| formula | space group | system | theory | remark | result |
|---|---|---|---|---|---|
| Ru substituting for Zr in amorphous Zr₄₁Si₁₁N₄₈ | - | averaged over sites | RPBE on r²SCAN geometries | not checked against measurements; a learned potential made the glass | substitution energy with bulk Ru and bulk Zr as reference states 3.76 eV |
| Si | Fd-3m | under negative hydrostatic pressure | HSE06 on r²SCAN geometries | not checked against measurements | theoretical strength in hydrostatic tension estimated at the r2SCAN peak-stress strain 16.0 GPa |
| FSG (SiOF) with 7 at.% F (modeled as Si₃₆F₈O₆₈) | - | reaction Si-F + H2 → Si-H + HF of one molecule with one Si-F bond, single representative bond, r = 1.58 Å, attacked Si: r(Si-F) = 1.58 Å, r(Si-O) = 1.60/1.61/1.61 Å, leaving F: bound to 1 Si | r²SCAN on r²SCAN+rVV10 geometries | not checked against measurements; the glass is a bond-switching model | energy of the molecular precursor state relative to the gas-phase molecule plus the empty glass -0.02 eV |
| CH₃CH(CH₃)O on the (111) surface of iridium | - | - | rev-vdW-DF2 | this method missed its lab check | energy of formation from CH₄(g), H₂O(g) and H₂(g) 1.82 eV |
| N-for-O substitution at the (100) 180° domain wall of tetragonal PbTiO₃ | - | under SrTiO₃ epitaxial constraint on a and b, charge state -1, defect at (0, 0.5, 0.5) in paraelectric-cell coordinates, wall area per defect 65 Å² | LDA on r²SCAN+rVV10 geometries | not checked against measurements; uncorrected for its images' field, which can attract the wall | defect–domain-wall binding energy (positive = attractive) 0.048 eV; absolute value of the defect energy difference between the two domains 0.001 eV |
| tetragonal PbTiO₃(001) film (space group P4mm) between two short-circuited SrO-terminated SrVO₃(001) electrodes | - | 17 cation planes thick, ending in TiO2, cubic perovskite SrVO3 strained to fit the film, abrupt single-domain model, planes counted from the interface that the polarization points away from | r²SCAN+rVV10 | not checked against measurements | out-of-plane polar shift between the cation and anion sublattices at cation layer 1 0.28 Å; out-of-plane polar shift between the cation and anion sublattices at cation layer 2 0.29 Å; out-of-plane polar shift between the cation and anion sublattices at cation layer 3 0.24 Å; out-of-plane polar shift between the cation and anion sublattices at cation layer 4 0.30 Å; out-of-plane polar shift between the cation and anion sublattices at cation layer 5 0.24 Å; out-of-plane polar shift between the cation and anion sublattices at cation layer 6 0.30 Å |
| ZrCp(NMe2)3 adsorbed on β-Si3N4(0001) with 6.0 OH and 6.0 NH per nm² | - | coverage 0.67 per nm², reacted: ZrC11H24N3 (with H from the surface, on O) | rev-vdW-DF2//r²SCAN+rVV10 | not checked against measurements; the surface is metastable, as it has a lower form; other products may be lower | reactive adsorption energy relative to the gas-phase molecule (negative = exothermic) -1.31 eV |
| W₂N | I4₁/amd | W diffusion via vacancies, self-diffusion | PBEsol on r²SCAN geometries | not checked against measurements; may be off by 1 eV or more, as the host rearranges round the W vacancy; the host's order may not be its lowest; two searches gave different forms of the vacancy; activation energies built on it missed their lab check | migration barrier in all three dimensions 5.40 eV |
| (10-14) facet of NiCl₂ | - | reaction Ni(NMe2)2* → Ni vacancy + Ni(NMe2)2(g) at a top Ni atom (originally bonded to 5 Cl), 1.44 nm² slab cell | RPBE//r²SCAN+rVV10 | not checked against measurements; its electronic state is in doubt | desorption energy of the volatile etch product 0.58 eV |
| SiH3(NMe2) adsorbed on hydroxylated monoclinic ZrO2(-111), with 4.5 bridging OH per nm² | - | coverage 0.75 per nm², intact | RPA+rSE@PBEsol//r²SCAN+rVV10 | not checked against measurements; a bond of the surface opens | adsorption energy (negative if bound) -1.66 eV |
| single gas-phase pair of neutral Kr atoms | - | head-on impact, CM-frame energies, lowest electronic state obtained | scalar-relativistic ωB97M-V | the same calculation in r2SCAN missed its lab check on noble gases' repulsion below 80 eV | internuclear separation at closest approach for E = 1 eV 2.670 Å; internuclear separation at closest approach for E = 3 eV 2.341 Å; internuclear separation at closest approach for E = 10 eV 1.950 Å; internuclear separation at closest approach for E = 30 eV 1.571 Å; internuclear separation at closest approach for E = 100 eV 1.173 Å; internuclear separation at closest approach for E = 300 eV 0.876 Å |
| Ta(NH₃)F₂* dissociation into TaF₂* + NH₃* on the nitrogen-terminated (10-11) surface of ε-TaN | - | - | rev-vdW-DF2 | this method missed its lab check; the barrier may be too low, as DFT didn't follow the whole path | activation barrier relative to the adsorbed reactant 0.40 eV |
| HCOOH/Ge(100)-(2×1)-H (one H bonded to each dimer atom) | - | undissociated, 0.78 molecules/nm² | r²SCAN+rVV10 | not checked against measurements | adsorption energy (negative if bound) -0.34 eV |
| O₂ interstitial in amorphous In-Ga oxide with a cation ratio of In:Ga = 2:1 | - | at a site next to a void, relaxing in charge state 0 to triplet O₂ with one O–In bond of 2.46 Å and the other O not bonded to any metal | r²SCAN | a learned potential made the glass; not checked against measurements, and a related check on crystals missed; one site in one model | E_CBM - E(0/2−) 0.84 eV; E_CBM - E(0/−) 1.10 eV; E_CBM - E(−/2−) 0.58 eV |
| HfO₂ | Pca2₁ | H interstitial defect complexed with Si replacing Hf, charge +1, C1 symmetry, atom: the defect's H, with 1 O and 1 Hf as neighbours | r²SCAN | - | bond angle θ(O-H-Hf) 140 °; H...O separation to the closest acceptor toward which the O-H bond is directed 1.81 Å; donor–acceptor distance d(O···O) for the closest acceptor faced by O–H 2.69 Å; O-H···O angle to the nearest acceptor that the O-H bond points toward 148 ° |
| aqueous cleavage of the Si-O bond of Si(OH)-O at a corner of the cube Si8O12, whose other corners bear H (a cluster model of SiO2) by HF | - | with 3 extra explicit water molecules and 1 M etchant, via an associative route | PBE0-D3(BJ)/SMD//B3LYP-D4 | this method missed its lab check; the change with temperature is unreliable | log10 of the Eyring rate constant per bond (s⁻¹) at 80 °C and 1 M etchant 2.1 |
| phosphorus-doped SnO₂ (space group P42/mnm) with 6.25% of the tin substituted (1.7×10²¹ dopant atoms/cm³) | - | regularly spaced neutral dopants, constrained to the pristine r2SCAN cell, no SO coupling | TASK on r²SCAN geometries | not checked against measurements | EF relative to the CB edge (undoped host, rigid bands, equal number of added electrons) 1.494 eV; density of states at EF with the host bands unperturbed and EF shifted to give the same electron concentration 2.3e+21 per eV per cm³ |
| free pair of neutral boron and molybdenum atoms | - | head-on impact, CM-frame energies, lowest electronic state obtained | scalar-relativistic r²SCAN | not checked against measurements | internuclear separation at closest approach for E = 1000 eV 0.3789 Å; internuclear separation at closest approach for E = 3000 eV 0.2359 Å |
| non-crystalline InGaZnO₄ | - | Ga atom (bonded to 4 O; 3.88 Å from the defect) at an O vacancy holding one H (charge -1; as H on metal; the missing O was bonded to 3 In and 1 Zn; nearest metals Zn at 1.5 Å, Zn at 1.7 Å, Zn at 1.8 Å, Zn at 2.4 Å and Zn at 3.2 Å) | r²SCAN | not checked against measurements; a learned potential made the glass; metals trap two of the electrons, and in HSE06 such forms are almost never as stable as charge +1; includes a lasting rearrangement of the glass; without the cell's charged background, about 0.2 eV higher per unit of positive charge; with the core hole its sign may differ | Ga 1s XPS binding energy shift (initial-state approximation) referenced to the mean of all Ga sites in the defect-free film 0.03 eV; initial-state gallium 1s core-electron binding energy minus that of the same atom without the defect 0.05 eV |
| Nb | Im-3m | substitutional Pd | r²SCAN | - | Ω_rel (supercell size: 216 sites) -4.2 Å^3; d_min(defect–Nb) 2.87 Å; net atomic charge of the Pd defect atom from Bader analysis -1.38 e |
| aqueous [TiO(C₂H₄NO₂)(OH)₂(H₂O)]⁻ ion | - | distorted octahedral, singlet, ligand bound by 1 amine N and 1 carboxyl O; ligand, in any protonation state: glycinate | B3LYP-D4/C-PCM with no outer waters | - | oxygen–hydrogen bond length for the most positive hydrogen 0.970 Å; ZPVE 320.0 kJ mol⁻¹; Ti coordination number 6 |
| Mo₂N | I4₁/amd | Co hopping between interstitial positions | r²SCAN | - | Bader charge on Co at the saddle point -0.10 e; Co magnetic moment at the saddle point 0.0 μB; saddle-point relaxation volume 14.4 Å^3; minimum Co-N distance at the transition state 2.00 Å; minimum Co-Mo distance at the transition state 2.13 Å |
| gas-phase dissociation c-C4H6F2⁺ → C4H5F2 (SMILES FC1(F)[CH]CC1) + H⁺ | - | parent molecule: 1,1-difluorocyclobutane | ωB97M-V//ωB97X-D3(BJ) | not checked against measurements | dissociation energy (T = 0 K) 7.63 eV |
| Al₇InN₈ | Cm | W replacing In, ordered alloy | HSE | spin-orbit coupling matters here, and is left out; less sure for a partly filled d or f shell; the host's gap may be too narrow | E(3+/2+) - E_VBM 1.66 eV; E_CBM - E(3+/2+) 2.89 eV; E(2+/+) - E_VBM 2.31 eV; E_CBM - E(2+/+) 2.24 eV; E(+/0) - E_VBM 3.79 eV; E_CBM - E(+/0) 0.76 eV |